Mg₂AsBr (R3̄m) (under biaxial strain of +1% in the (101̄0) plane) was studied in GGA-PBE, where its energy relative to the unstrained cell equals 0.347 meV/atom and its mean in-plane stress, positive in tension equals 0.203 GPa.